{"formula": "Li3RhAl2", "sg": "P-3m1", "xc": "r2SCAN", "highest zone-centre vibrational wavenumber excluding the longitudinal-optical (LO) shift [cm^-1]": 439, "frequency of the lowest-lying optical mode [cm^-1]": 135, "root-mean-square vibrational frequency [cm^-1]": 298}